hexagonal DyNbN2 in P63/mmc, No. 194 was studied in PBEsol, Reuss's bound at 300 K, where its Reuss bulk modulus at 300 K by PBEsol equals 249 GPa. orthorhombic TiGa2 in Cmmm, No. 65 was studied in r2SCAN, from the Fermi surface, where its mean plasma frequency equals 3.78 eV. Within r2SCAN meta-GGA, A15 V3Ir is found to have a spin polarisation of the current, negative for the minority spin of 0.0 %, a lowest plasma frequency of any direction of 3.93 eV, a highest plasma frequency of any direction of 3.93 eV, a resistivity times mean free path of 14.1 10⁻¹⁶ Ω m², a resistivity times mean free path, along the best axis of 14.1 10⁻¹⁶ Ω m² and a resistivity times mean free path, along the worst axis of 14.1 10⁻¹⁶ Ω m². hexagonal SrTlSn in P63mc, No. 186 was studied in r2SCAN meta-GGA, where its density equals 6.89 g/cm³, its energy above competing phases equals 31 meV/atom, its cohesive energy equals 2.88 eV/atom and its states at Fermi level equals 0.27 per eV per atom.